With DFT-r2SCAN, we obtain for a trigonal WTaHf$_3$Si$_3$N(21-30) slab in P-31m, trigonal a surface energy of 2.35 J/m².
With r²SCAN+rVV10, we obtain for a rhombohedral Sc$_6$PtLiI$_{12}$(10-11) slab in R-3, rhombohedral a surface energy of 0.24 J/m².
Calculations on a tetragonal ZnNi$_2$Si(001) slab in P4/mmm, tetragonal (ISPIN = 1) with DFT-r2SCAN yield a surface energy of 1.78 J/m².
With r²SCAN+rVV10, we obtain for a cubic perovskite PaRbO$_3$(100) slab a surface energy of 1.18 J/m².
With r²SCAN+rVV10, we obtain for a hexagonal Bi$_3$Sc$_5$(0001) slab in P6$_3$/mcm, hexagonal a surface energy of 0.98 J/m².
With r²SCAN+rVV10, we obtain for the (021) face of uzonite (tetraarsenic pentasulfide) a surface energy of 0.20 J/m².
Calculations on an orthorhombic Cs$_8$N$_{21}$OH(110) slab in Pmm2, orthorhombic with DFT-r2SCAN yield a surface energy of 0.15 J/m².
Calculations on a monoclinic Ga$_3$Pt$_9$Er$_2$(001) slab in C2/c, monoclinic with DFT-r2SCAN yield a surface energy of 1.55 J/m².